DFT results

| compound | space group | system | functional | remark | result | experiment |
|---|---|---|---|---|---|---|
| RuSi₂ | I4/mmm | - | PET-OMat-S (machine-learned potential) | - | average volume per atom 13.4 Å³/atom | - |
| wurtzite LiF | P6₃mc | +2% equibiaxial strain in (0001), other strain components zero | PBE0@PBE | - | theoretical Eg^dir 10.39 eV | unstrained LiF (NaCl structure, Fm-3m): band gap 13.6 eV |
| HfMoN₂ | Pmm2 | in the unit cell of WMoN₂ | r²SCAN+rVV10 | - | N(E) within ~0.2 eV of EF 0.055 states/eV per atom | - |
| Ba2LaCu3O7 | Pmmm | -1.6% biaxial strain in the (001) plane | DFT (PBEsol) | - | average volume per atom 13.2 Å³/atom | - |
| TaTiO₄ | Cmmm | - | DFT (PBE) | - | N(E) within ~0.2 eV of EF 0.522 states/eV per atom; near-EF spin polarization 58.74 %; max. atomic spin moment ms 0.508 μB | - |
| GaAlAsSb | R3m | (101̄0) in-plane biaxial strain of +2% | r²SCAN+D3(BJ) | - | average volume per atom 26.2 Å³/atom | - |
| Na2ClI | R-3m | on the lattice of Ag2ClI | DFT (PBE) | - | theoretical electronic band gap 3.40 eV | - |
| skutterudite YOs₄P₁₂ | - | - | MACE-MPA-0 (machine-learned potential) | - | softest optical mode frequency at q = 0 (negative if unstable) 32.23 cm-1 | - |
| Cu2MnSiTe4 | I-42m | at 4 GPa | DFT (PBEsol) | - | average volume per atom 24.7 Å³/atom | - |
| TiRuWN3 | Pm | on the lattice of TiTaWN3 | r²SCAN+rVV10 | - | N(E) within ~0.4 eV of EF 0.416 states/eV per atom | - |
| Mg3Cu2P2S | P4/mmm | - | DFT (r2SCAN) | - | ρ 3.847 g/cc; average nearest-neighbor distance 2.514 Å; a-axis lattice constant 3.745 Å; c-axis lattice parameter 9.051 Å; Cu-site bond length averaged over the 12 nearest neighbours 2.652 Å | - |
| TaWMo2N2 | P21/m | +3% uniaxial strain along [100], other dimensions held | DFT (PBEsol) | - | N(E) within ~0.4 eV of EF 0.339 states/eV per atom; uniaxial stress (+ tensile, − compressive) 15.22 GPa | - |
| Sn₃SeTe₂ | P3̄m1 | 2 GPa | DFT (PBEsol) | - | volume strain εV -3.664 % | - |
| BaCaTi2O6 | Amm2 | -1% biaxial strain in the (001) plane | DFT (r2SCAN) | - | longest Ba bond length in the first coordination shell 2.888 Å; lattice strain perpendicular to the (001) planes 0.662 % | - |
| AlSc₃O₆ | R3 | -1.5% [0001] uniaxial strain | DFT (PBE) | - | mean lateral strain ε_lat 0.340 % | - |
| B2 Mo₀.₅W₀.₅ | - | - | DFT (PBEsol) | doubtful | mean Fermi velocity ⟨vF⟩ 5.729 10⁵ m/s | - |
| CdAl₃ | P6̄m2 | - | DFT-LDA | - | average volume per atom 17.1 Å³/atom | - |
| InGaSe₃ | Cm | - | DFT-LDA | - | hole eff. mass (directional harmonic avg.) 0.648 mₑ | - |
| In₃Al₄P₃As₄ | R3m | - | DFT (PBE) | doubtful: it includes the strain energy of another functional's geometry | E_form -0.38 eV/atom | - |
| Sr₃SnTi₂O₉ | Cmmm | (001) in-plane biaxial strain of +0.8% | DFT (PBEsol) | - | a-axis lattice constant 5.628 Å; lattice parameter b 16.90 Å; c-axis lattice parameter 3.944 Å; ρ 5.501 g/cc; average nearest-neighbor distance 2.107 Å; shortest Ti–neighbor distance in the first coordination shell 1.940 Å | - |
| MnFePtNi | Pmmm | - | MACE-MPA-0 (machine-learned potential) | - | E_form -0.20 eV/atom | - |
| V₂O₅ | Pmm2 | in the unit cell of Ta₂O₅ | DFT (PBEsol) | doubtful: a control may not isolate what it is meant to, or may not be quite as described | N(E) within ~0.4 eV of EF 0.239 states/eV per atom | - |
| ordered Mg₀.₂Zn₀.₈O | R3m | (0001) in-plane biaxial strain of +1% | DFT (r2SCAN) | - | theoretical electronic band gap 1.44 eV | Mg0.2Zn0.8O (alloy, wurtzite, P63mc): optical gap 3.75 eV (film, 300 K, nominal composition, Mg fraction 0.1725 by EDX, Tauc plot of absorption) |
| Sr2AlSbO6 | Fm-3m | at 15 GPa | HSE06@PBE | - | theoretical electronic band gap 4.62 eV | - |